Simulation summary

A neutral Sb-on-Te antisite (site 5 of 5) in Bi2SSb2Te5 (#8) (30-atom cell) was studied in r2SCAN+D3(BJ), where its average outward displacement of the defect's nearest neighbors equals -0.105 angstrom and its largest atomic shift in the host crystal equals 0.109 angstrom.